Computed values

ordered HgGe0.5Si0.5P2 [I-4, #82] was studied in AMSET without the carriers' screening of phonons (r2SCAN's bands fitted to HSE06's, with spin-orbit coupling), where its p-type carrier mobility at 900 K computed with AMSET equals 28 cm²/(V s), its peak thermoelectric power factor (PF) for holes calculated with AMSET at 900 K equals 36.7 μW/(cm K²), its AMSET thermopower at 900 K for 10¹⁹ cm⁻³ hole doping equals 460 μV K⁻¹, its peak p-type ZT at 900 K with an assumed lattice thermal conductivity equals 1.43, its μ_h (AMSET, 900 K, second-best axis) equals 26 cm²/(V s) and its hole POP scattering rate at 900 K (undoped crystal) equals 98.1 per ps.

YbB12 [Fm-3m, #225] was studied in r²SCAN, where its site magnetic moment (max.) equals 0.31 μB, its magnetization equals 0.00 T, its absolute value of the spin polarization at E_F equals 0.00 % and its magnetic energy difference ΔE = E_other − E_FM (lowest-energy other order) equals -5 meV per magnetic atom.

Cs2In6Ge3Te14 [P-3m1] was studied in TASK, where its calculated offset of the lowest direct gap above the band gap from the TASK meta-GGA equals 0.37 eV.

HfSnO4 [Cmmm] was studied in DD-r2SCANH with spin-orbit coupling, where its lowest direct band-to-band transition energy minus band gap in DD-r2SCANH equals 0.00 eV.

FeGeSbO6 [P42nm, #102] was studied in r2SCAN+U, with HSE06's ε∞, where its static ε_r equals 14.1.

The (010) surface of PbAl2S4 [Cccm] was studied in r2SCAN+rVV10, where its E_surf equals 0.33 J/m2.

Within r2SCAN+U, monoclinic FePO4 is found to have a magnetization M of 0.00 μB per atom.

Hf5Al3N [P63/mcm, #193] was studied in r²SCAN, where its hyperbolic bandwidth equals 0.00 eV, its metric chroma (C*) equals 7, its perceptual lightness L* equals 78, its a* value equals 1, its CIE 1976 colour parameter b* equals 7 and its plasma energy (minimum over polarisation directions) equals 2.06 eV.

Within Meep, on r2SCAN+rVV10, YPt4Ag [F-43m, #216] is found to have a polarization extinction ratio (PER) of the wire grid at 365 nm of 24.6 dB and a pass-axis transmittance of the wire grid at 365 nm of 66 %.

BaCeN2 [P63/mmc] was studied in Boltzmann equation in r2SCAN, where its off-diagonal share of the lattice thermal conductivity at 300 K from r2SCAN Boltzmann transport equals 10.77 %, its κ_L,max/κ_L,min at 300 K (r2SCAN, BTE) equals 1.08, its lattice thermal conductivity along the least conductive direction at 300 K (BTE, r2SCAN) equals 2.91 W/(m K), its average relative linewidth ⟨Γ/ω⟩ at 300 K from the r2SCAN phonon Boltzmann equation equals 5.48 % and its r2SCAN direction-averaged lattice thermal conductivity κ_L at 300 K equals 2.98 W/(m K).

Within r²SCAN, Na3Mg2SbS6 [C2/m, #12] (gap: HSE06, wavelength: 225, thickness: 500) is found to have a calculated Kane energy E_P of the lowest direct interband transition of 0.00 eV.

KNaNbOF5 [P4/nmm] was studied in r²SCAN, where its mass per unit volume equals 2.96 g/cc, its decomposition energy ΔE_d (compound minus competing phases) equals 9 meV/atom and its cohesive energy (E_coh) equals 4.97 eV per atom.

Within r²SCAN, the (100) surface plane of AgZn2GaS4 [Pmn21, #31] is found to have an E_surf of 0.46 J/m2.

Within G₀W₀@r2SCAN, Li3AgGe [R3m, #160] is found to have a G0W0 electron lifetime at 2 eV of 6.3 fs, a hot-electron inelastic mean free path at 2 eV calculated with G0W0 of 4.7 nm, a hot-electron inelastic mean free path at 5 eV calculated with G0W0 of 1.7 nm, a τ_h at 2 eV (G₀W₀) of 4.5 fs and a hot-hole inelastic mean free path λ_h at 2 eV from one-shot GW of 2.8 nm.

Within r2SCAN's bands fitted to HSE06's (with spin-orbit coupling), ordered CuIn0.5Ga0.5O2 [P-3m1, #164] is found to have an E_g of the adopted band structure in HSE06 with spin-orbit interaction of 1.86 eV.

Within r²SCAN, Cu2ZnSiTe2Se2 [C2, #5] (temperature: 300) is found to have a r2SCAN-BTE phonon thermal conductivity at 300 K, maximised over all directions of 4.23 W/(m K), a mean κ_lat at 300 K with no phonon–isotope scattering (r2SCAN phonon BTE) of 3.81 W/(m K), a r2SCAN BTE 4ph share of heat-carrying phonon scattering at T = 300 K of 13.1 %, a Λ_50 at 300 K (phonon BTE, r2SCAN) of 98.6 nm, a BTE-calculated LTC along the a axis at 300 K using r2SCAN of 3.89 W/(m K) and a κ_ph(300 K) parallel to b from the Peierls–Boltzmann equation at the r²SCAN level of 3.79 W/(m K).

Within r2SCAN+rVV10, CoTaTe5 [Cmcm, #63] is found to have a bulk modulus of 42 GPa.

Within r2SCAN, for the best-conducting or the mean polarisation, Nb4Co2N [Fd-3m, #227] is found to have a lowest plasmon energy for the most conductive or the average polarisation of 20.54 eV.

Within perturbation theory (r2SCAN), Ag2MgGeS4 [P-42m, #111] is found to have an electronic dielectric constant supplied to AMSET of 5.8.

Au [Pm-3n, #223] was studied in Meep, on r2SCAN, where its wire grid polariser extinction ratio (ER) at 365 nm equals 21.2 dB and its transmittance of the wire-grid polarizer at 365 nm equals 64 %.

double perovskite Nd2ZnIrO6 was studied in r²SCAN, where its mean atomic volume equals 12.3 A^3/atom.

W2N [P63/mmc] was studied in r2SCAN+rVV10, where its ΔH_f equals -0.30 eV per atom. In experiments on W2N (Fm-3m), the formation enthalpy is -71.9 kJ/mol.

Bi2OS2 [C2/m, #12] was studied in r2SCAN's bands fitted to HSE06's (with spin-orbit coupling), where its E_g of the adopted band structure in HSE06 with spin-orbit interaction equals 1.57 eV.

Within r2SCAN+rVV10, Bi3TeSe6 [P21/m] is found to have a calculated energy gap of 0.00 eV.